How well do first-principles methods describe TbFe2B2 (I4/mmm)?

Lattice constant c
- experiment: 9.473 Å (ThCr2Si2 type, 298 K)
- calculated, DFT-PBEsol: 9.151 Å

Lattice constant a
- experiment: 3.544 Å (ThCr2Si2 type, 298 K)
- calculated, DFT-PBEsol: 3.56 Å